Computed values

Task: estimate the DFT-PBE result for AlGa₂InP₄ in Cm.
Answer: volume per atom 22.2 Å^3/atom

Task: estimate the DFT-PBE result for ZrNb₅N₆ in P-3m1.
Answer: N(E) within ~0.4 eV of EF 0.460 states/eV per atom

Task: estimate the MACE-MPA-0+D3(BJ) (machine-learned potential) result for AlGaIn₂N₄ in P3m1 (P3m1 ordered phase, 20% dissimilar pairs).
Answer: enthalpy of formation -0.48 eV atom⁻¹

Task: estimate the PET-MAD-S 1.6 (machine-learned potential) result for NaNO₂ in Imm2 (shear strain of +3% between the [001] and [100] directions).
Answer: total energy per atom referenced to zero strain 0.359 meV/atom and shear stress 0.239 GPa